Computed values

r2SCAN+U predicts that CuNi2AsO6 [R3, No. 146] has a band gap pressure coefficient of 3.0 meV/GPa, a calculated ∂Eg/∂(ln V) of -0.58 eV, a calculated volume deformation potential of the minimum direct band gap of -0.58 eV, a relative change in magnetic moment per unit volumetric strain, (dM/M)/(dV/V) of 0.14 and a bulk modulus of 196 GPa.

r2SCAN predicts that LiNb3Rh4Bi4 [I-42m, No. 121] has an E(VB) − E(VB−1) of 0.01 eV.

r2SCAN predicts that LaHfCo10 [Pmmm, No. 47] has a calculated energy band gap of 0.00 eV.

r2SCAN gives Mg2Al [C2/m, No. 12] a hyperbolic bandwidth of 0.00 eV and a ⟨ε2^inter⟩ (800–2500 nm) of 73.

r2SCAN+rVV10 predicts that La3ScSe6 [Pnnm] has an average electron effective mass of 0.50 mₑ.

r2SCAN gives LaGaF [R-3m, No. 166] a me* in the ab plane of 0.62 mₑ and an electron mass parallel to the c-axis of 0.58 mₑ.

r2SCAN predicts that diuranium trinitride (U2N3) [Ia-3, No. 206] has a Fermi-level DOS projected onto U 6d orbitals (per eV per U atom) of 0.070, a Fermi-level DOS projected onto U 5f orbitals (per eV per U atom) of 1.74 and a Fermi-level DOS projected onto N 2p orbitals (per eV per N atom) of 0.022.

r2SCAN gives CaPd2Bi [Fm-3m, No. 225] a lightness in the CIE L*a*b* color space of 81, a redness (a*) of -4, a CIELAB yellow-blue coordinate b* of 5 and a colour coordinate C* (CIELAB) of 7.